DFT results

At the GW (G₀W₀@HSE06) level, SnSi7 (Cm) (+0.8% biaxial strain in the (001) plane) shows a calculated minimum direct band gap of 1.199 eV.

At the HSE level, orthorhombic Ag1 Na2 O2 Rb1 (Pnnm, No. 58) (cell parameters taken from RbNa₂AuO₂) shows a calculated minimum direct band gap of 3.226 eV.